1. In6P5As (Pm), Se substituting for As, 1 in 4: DFT-LDA (remark: doubtful: it includes the strain energy of another functional's geometry) ΔE_sub -0.10 eV
2. CaSc₂Zr₃N₆ (P1̄, No. 2), Zr-site Bi (site 2 of 2), substituted fraction x = 1/9: r²SCAN+D3(BJ)-ATM (remark: doubtful: it includes the strain energy of another functional's geometry) ΔE_sub 6.84 eV
3. Ni3AuC (Pm-3m), Cu substituting for Au, 1 in 8: DFT (PBEsol) ΔE_sub -0.12 eV
4. Mg₂NiCu₃ (R3̄m, No. 166), Mg-site Al, substituted fraction x = 1/8: HSE06 hybrid DFT ΔE_sub -0.05 eV
5. SnGeSi6 (Pmm2), In substituting for Ge, 1 in 4: HSE06 hybrid DFT (remark: doubtful) ΔE_sub 1.24 eV
6. TiCoSi (P-62m), Fe substituting for Co, 1 in 9: optB88-vdW (remark: doubtful: it includes the strain energy of another functional's geometry) ΔE_sub 0.24 eV
7. Ca₃Al₃Si₂NbO₁₄ (P321, No. 150), Al-site Hg, substituted fraction x = 1/6: r²SCAN+rVV10 ΔE_sub 9.73 eV
8. LaSbP₂ (Cm, No. 8), La-site Ca, substituted fraction x = 1/9: r²SCAN+rVV10 ΔE_sub 1.52 eV
9. WAlO₄ (C2/m, No. 12), W-site Hf, substituted fraction x = 1/8: r²SCAN+SOC ΔE_sub -3.58 eV
10. ordered InP₀.₅As₀.₂₅Sb₀.₂₅ (Pmm2, No. 25), P-site Bi (site 3 of 3), substituted fraction x = 1/8: HSE06 hybrid DFT (remark: doubtful: it includes the strain energy of another functional's geometry) ΔE_sub 0.60 eV
11. Ga₆AsSb₅ (R3, No. 146), Ga-site Pb (site 4 of 4), substituted fraction x = 1/12: DFT (PBEsol) ΔE_sub 1.21 eV
12. AuCu₃ (P6₃/mmc, No. 194), Cu-site Co, substituted fraction x = 1/18: r2SCAN meta-GGA ΔE_sub 0.59 eV
13. ScPd₅Si (P4/mmm, No. 123), Si-site Ni, substituted fraction x = 1/4: BEEF-vdW (remark: doubtful: it includes the strain energy of another functional's geometry) ΔE_sub 3.22 eV
14. Y₃Pd₁₂In (P4/mmm, No. 123), Y-site Sc (site 2 of 2), substituted fraction x = 1/6: r2SCAN meta-GGA ΔE_sub 0.11 eV
15. Bi₃Se₄ (R3̄m, No. 166), Se-site Br (6-fold site), substituted fraction x = 1/16: r²SCAN+D3(BJ) ΔE_sub 0.34 eV
16. Nb₃S₄ (P6₃/m, No. 176), S-site Br (6-fold site), substituted fraction x = 1/16: DFT-LDA (remark: doubtful: it includes the strain energy of another functional's geometry) ΔE_sub 1.81 eV
17. Cd₂HgZn₃Se₆ (Cm, No. 8), Se-site Bi (next to 1 Cd, 2 Hg and 1 Zn), substituted fraction x = 1/18: r²SCAN+SOC (remark: doubtful: it includes the strain energy of another functional's geometry) ΔE_sub 2.27 eV
18. 4Ha-NbSe₂, Nb-site Zr (site 3 of 3), substituted fraction x = 1/12: PET-OMat-S (machine-learned potential) (remark: doubtful: it includes the strain energy of another functional's geometry) ΔE_sub -0.81 eV
19. CsVN₂ (Fd3̄m, No. 227), vanadium-site Nb, substituted fraction x = 1/8: r²SCAN+rVV10 ΔE_sub 0.02 eV
20. ZrCuGe (Pnma, No. 62), Zr-site Hf, substituted fraction x = 1/8: DFT (PBEsol) ΔE_sub 0.30 eV
21. Zr₃Nb₂CN₄ (Cm, No. 8), Nb-site Ti (next to 3 C and 3 N), substituted fraction x = 1/6: DFT (PBEsol) ΔE_sub -0.90 eV
22. AlBNP (Pmc2₁, No. 26), B-site Ge, substituted fraction x = 1/8: OFR2 (remark: doubtful: it includes the strain energy of another functional's geometry) ΔE_sub 2.17 eV
23. Fe₂B (I4/mcm, No. 140), Fe-site Pd, substituted fraction x = 1/16: PET-OMat-S (machine-learned potential) ΔE_sub 1.02 eV
24. Ba₂GeAs₂ (P2₁/c, No. 14), As-site Sb (site 2 of 2), substituted fraction x = 1/16: HSE06 hybrid DFT (remark: doubtful: it includes the strain energy of another functional's geometry) ΔE_sub 0.38 eV